First-principles data

[r²SCAN+rVV10 with HSE06 band edges] Ge4SeS3 in P-1, C on Ge's site, an ordered alloy, on the 2i site with 2 S + 1 Se neighbours at a mean 2.47 Å: double acceptor level (1-/2-) above Ev = 1.26 eV, double acceptor level (1-/2-) below Ec = 0.36 eV
[r²SCAN+rVV10 + SOC] single Zn-for-B substitution adjacent to adsorbed atomic hydrogen in a monolayer of hexagonal BN in vacuum (remark: such values missed their lab check): donor level (1+/0) above Ev = -0.50 eV, Fermi-level position of the +1/0 charge-state transition, with the vacuum level as zero = -6.54 eV, acceptor level (0/1-) above Ev = 3.61 eV, Fermi-level position of the 0/-1 charge-state transition, with the vacuum level as zero = -2.43 eV, double acceptor level (1-/2-) above Ev = 5.49 eV, Fermi-level position of the -1/-2 charge-state transition, with the vacuum level as zero = -0.55 eV
[HISS] monoclinic HfO₂, (Sr_Hf + Liᵢ) complex, N↑ − N↓ equivalent to 0 μB at q = +1 and 1 μB at q = 0 (remark: one charge is never the lowest (negative U); this method missed its lab check): donor level (1+/0) above Ev = 1.87 eV, donor level (1+/0) below Ec = 4.70 eV
[HSE06 on r²SCAN geometries] single Ga interstitial in silicon-rich amorphous SiN:H with 13% H content, lowest-energy site per supercell, averaged over supercells (remark: not checked against measurements; the glass is a bond-switching model): donor level (1+/0) above Ev = 2.23 eV
[DD-r²SCAN] β-Ga₂O₃, Sb_Ga defect, Ga site with O coordination number 6 and average bond distance 2.00 Å, supercell moment 0 μB for charge +2, 1 μB for charge +1 (remark: one charge is never the lowest (negative U)): double donor level (2+/1+) above Ev = 4.63 eV, double donor level (2+/1+) below Ec = 0.91 eV
[HISS] rock-salt MgO, Hg_Mg defect, N↑ − N↓ equivalent to 1 μB at q = -1 and 0 μB at q = -2 (remark: this method missed its lab check): double acceptor level (1-/2-) above Ev = 6.65 eV, double acceptor level (1-/2-) below Ec = 1.16 eV
[DD-RSH-CAM] BiSbTe₃ in P2/m, monoclinic, Tiᵢ defect, alloy with an ordered atomic arrangement (remark: an unsure finite-size correction; a lower state may be missing; spin-orbit coupling matters here, and is left out; less sure for a partly filled d or f shell; a charge may not be stable; this method missed its lab check): triple donor level (3+/2+) above Ev = 0.04 eV, triple donor level (3+/2+) below Ec = 0.43 eV
[r²SCAN with HSE06 band edges] WO₃ in P2₁/c, monoclinic, Ir_W defect (remark: spin-orbit coupling matters here, and is left out; less sure for a partly filled d or f shell; the host's gap is unsure): triple donor level (3+/2+) above Ev = 0.74 eV, triple donor level (3+/2+) below Ec = 2.36 eV, acceptor level (0/1-) above Ev = 1.72 eV, acceptor level (0/1-) below Ec = 1.39 eV, transition level (1-/3-) above Ev = 2.24 eV, transition level (1-/3-) below Ec = 0.86 eV